Calculated properties

1. orthorhombic InB2N3 [Cmc21], (100)-plane biaxial strain: +1.5%: GGA-PBEsol lowest optical phonon at the zone centre (negative if imaginary) 87.16 cm⁻¹
2. L12 ScIr3: PET-OMat-S (machine-learned potential) shear modulus (Hill average) 106.0 GPa, Young's modulus (Hill average) 273.9 GPa, elastic constant C11 309.6 GPa, elastic constant C12 173.6 GPa, elastic constant C44 142.8 GPa, Poisson's ratio (Hill average) 0.291